crystal	case	method	remark	result
amorphous Ga-Zn oxide (Ga:Zn = 1:1)	Ga atom (bonded to 4 O; 3.19 Å from the defect) at interstitial H (charge -1; as H on metal; nearest metals Ga at 1.6 Å, Zn at 1.7 Å, Zn at 2.7 Å, Ga at 2.7 Å and Ga at 3.2 Å)	r2SCAN	not checked against measurements; a learned potential made the glass; usually not the lowest form at this charge; includes a lasting rearrangement of the glass; without the cell's charged background, about 0.2 eV higher per unit of positive charge; with the core hole its sign may differ	initial-state contribution to the Ga 1s binding energy shift from the average over Ga atoms in the defect-free film 0.25 eV; Ga 1s binding energy shift in the initial-state approximation, relative to the same atom without the defect 0.07 eV
a-InGaZnO (In:Ga:Zn = 1:3:2)	O atom (neighbours Ga at 1.83 Å (which has 4 O), Ga at 1.88 Å (4 O), Zn at 2.02 Å (4 O)), defect-free, quenched sample 5, 1 eV broadening, energy scale calibrated to ZnO's measured peak	LAK with a full core hole on r²SCAN geometries	not checked against measurements; a learned potential made the glass	O K-edge absorption intensity at the top of peak 1 of 4 (as a cross section) 1.15 Mb; O K-edge XAS peak cross-section (peak 2 of 4) 0.97 Mb; O K-edge absorption cross section at the 3rd of 4 peaks 0.40 Mb; oxygen K-edge X-ray absorption cross section at peak 4 of 4 0.45 Mb